Simulation summary

r2SCAN with independent particles and G0W0's gap, at 589 nm gives rutile (TiO2) (r²SCAN-relaxed geometry) a n of 2.61 and an optical birefringence of 0.207. Experimentally, it has a refractive index of 2.616 (rutile, at 589 nm, lower of two principal indices) and a size of the birefringence of 0.287 (rutile, visible).